Calculated properties

At the optB86b-vdW level, TaSbO5 [I4mm] (remark: doubtful) shows a hole effective mass (harmonic mean over directions) of 1.501 m_e.
According to GLLB-SC, Pb2TiHfO6 [P4/mmm] (at 8 GPa) has a hole effective mass (harmonic mean over directions) of 0.527 m_e.
According to DFT (PBE), aluminium orthophosphate (AlPO₄) [P3₁21, no. 152] (cell parameters taken from FePO₄) (remark: doubtful) has a hole effective mass (harmonic mean over directions) of 3.332 m_e.
At the WC level, GaAl2AsSb2 [Cm] shows a hole effective mass (harmonic mean over directions) of 0.141 m_e.
According to DFT (PBEsol), a sheet of BiSbTe₃ has a hole effective mass (harmonic mean over directions) of 0.474 m_e.
At the DFT (PBEsol) level, Zn2SSe [P3m1] shows a hole effective mass (harmonic mean over directions) of 0.337 m_e.
According to rev-vdW-DF2, h-BN [P63/mmc] (+3% biaxial strain in the (0001) plane) (remark: doubtful) has a hole effective mass (harmonic mean over directions) of 0.974 m_e.
At the DFT (PBEsol) level, SnSiC2 [P3m1] (-2.4% biaxial strain in the (0001) plane) shows a hole effective mass (harmonic mean over directions) of 0.462 m_e.
At the MS2 level, GaBN₂ [R3m, no. 160] (at a pressure of 20 GPa) shows a hole effective mass (harmonic mean over directions) of 0.595 m_e.
According to DFT (r2SCAN), Ba₄PbHf₅O₁₅ [P4/mmm, no. 123] (cell parameters taken from Ba₄PbTi₅O₁₅) (remark: doubtful) has a hole effective mass (harmonic mean over directions) of 1.220 m_e.
At the DFT (PBEsol) level, CuInGeS₄ [I4̄, no. 82] shows a hole effective mass (harmonic mean over directions) of 0.479 m_e.
At the DFT-LDA level, Mo4Se7Te [Pm] (+4.5% biaxial strain in the (001) plane, other dimensions held) shows a hole effective mass (harmonic mean over directions) of 0.794 m_e.